Calculated properties

| Compound | Symmetry | Case | Method | Remark | E_vac − EF [eV] | experiment |
|---|---|---|---|---|---|---|
| Ni4Cu(110) | I4/m | t_film = 7.8 Å | HSE12s | doubtful | 4.02 | - |
| CoAuCuSn3(10-10) | P-3m1 | t_film = 3.5 Å | r2SCAN+rVV10 | - | 4.57 | - |
| Sc2ZrCo3(101) | P4/mmm | t_film = 11.8 Å | r2SCAN+rVV10 | - | 3.64 | - |
| MoSi2 | Pnma | (001) surface, 16.7 Å film | LDA | - | 4.02 | MoSi2 (I4/mmm): work function 4.73 eV |